First-principles data

According to ωB97M-V//ωB97X-D3(BJ), gaseous NiF(iPr-amd) (name: (N,N'-diisopropylacetamidinato)fluoronickel) has a proportion of Ni 3d character in the extra electron's orbital in the optimised anion structure of 92 % and a √⟨r²⟩ of the excess-electron orbital at the anion's equilibrium structure of 0.9 angstrom.